Calculated properties

Ga3AlAs4 [Amm2], +6.75% shear strain between [100] and [010]
functional: GW (G0W0@PBE)
calculated electronic band gap: 1.21 eV
experimental value: Ga0.75Al0.25As (alloy, F-43m): band gap = 1.81 eV (film, 300 K, direct, reflectivity)

HfMnB [#189]
functional: MACE-MPA-0 (machine-learned potential)
single-crystal elastic constant C44: 141.2 GPa

Cs₃ZnCl₅ [#140], +1.5% uniaxial strain along [100]
functional: HSE06@PBE
calculated electronic band gap: 5.85 eV

SrMgH₄ [#36], at 6 GPa
functional: DFT (PBEsol)
calculated electronic band gap: 2.16 eV

InSc2BN4 [Cm], +1.5% biaxial strain in the (010) plane
functional: DFT (PBEsol)
remark: doubtful
harmonic mean of the directional hole effective masses: 0.299 m₀

B1 niobium monocarbide, -0.8% biaxial strain in the (001) plane
functional: MEAM (force field)
energy difference ΔE with respect to the unstrained lattice: 2.849 meV atom⁻¹
mean biaxial stress (tension positive): -4.894 GPa

Zr₇C₃N₄ [#12], -1.6% biaxial strain in the (001) plane
functional: DFT (PBE)
average DOS within approximately ±0.4 eV of the Fermi level: 0.266 states/eV per atom
energy difference ΔE with respect to the unstrained lattice: 10.66 meV atom⁻¹
mean biaxial stress (tension positive): -8.501 GPa

ordered NiSi₀.₂₅Ge₀.₇₅ [#6]
functional: DFT (PBE)
average DOS within approximately ±0.2 eV of the Fermi level: 0.318 states/eV per atom

MgZnO2 [P3m1]
functional: DFT (PBE)
average electron effective mass: 0.25 m₀

BiTaPI [#156]
functional: PBE+D3(BJ)
average volume per atom: 24.1 Å3/atom

dicopper antimonide (Cu₂Sb) [#129], +1.5% biaxial strain in the (001) plane
functional: DFT (PBE)
out-of-plane strain ε_⊥ for the (001) orientation: -1.334 %

BaEuNi4P4 [C2/m], -1.2% biaxial strain in the (100) plane
functional: DFT (PBEsol)
magnetization M: 0.69 Bohr magnetons per atom

YScSi₂O₇ [#5], -0.75% biaxial strain in the (001) plane
functional: DFT (PBE)
maximum first-shell Sc–neighbour separation r_max: 2.166 Å
out-of-plane strain ε_⊥ for the (001) orientation: 0.782 %

titanium oxydifluoride (TiOF₂) [#123], at 4.5 GPa
functional: TPSS
calculated minimum direct energy gap: 2.471 eV

Pb₆CdZnSe₈ [#10], +3% biaxial strain in the (001) plane
functional: RPBE
calculated electronic band gap: 0.82 eV

Sc₂AlN₃ [#12]
functional: PET-OMAD-S (machine-learned potential)
bulk elastic modulus: 214 GPa

HfPdSe4 [P2/m], +2% biaxial strain in the (100) plane
functional: rev-vdW-DF2
average volume per atom: 23.1 Å3/atom

HfVO4 [P21]
functional: DFT (PBE)
average volume per atom: 11.4 Å3/atom

copper indium telluride (CuInTe₂) [#166]
functional: PET-MAD-S 1.6 (machine-learned potential)
G_VRH: 18.90 GPa
Young's modulus E in the Hill approximation: 51.08 GPa
single-crystal elastic constant C11: 77.82 GPa
single-crystal elastic constant C12: 50.93 GPa
single-crystal elastic constant C13: 39.61 GPa
single-crystal elastic constant C33: 99.53 GPa
experimental value: CuInTe2 (chalcopyrite, I-42d): Young's modulus = 64 GPa (ultrasound)

Cs2TiWBr6 [P-3m1]
functional: r2SCAN meta-GGA
remark: doubtful: it includes the strain energy of another functional's geometry
heat of formation: -1.29 eV/atom

YPbPS [#123]
functional: DFT (PBE)
bulk elastic modulus: 70 GPa

InAlO3 [R32], +2% biaxial strain in the (10-10) plane
functional: DFT (PBEsol)
lattice constant c: 13.87 Å
calculated density: 5.837 g/cm³
avg. NN distance r_NN: 1.974 Å
shortest In–neighbor distance in the first coordination shell: 2.075 Å
maximum first-shell In–neighbour separation r_max: 2.329 Å
out-of-plane strain ε_⊥ for the (101̄0) orientation: -1.575 %

CdHgZnSe₃ [#156]
functional: MS2
average volume per atom: 26.7 Å3/atom

NiAl₂ [#139]
functional: DFT (PBEsol)
average volume per atom: 13.2 Å3/atom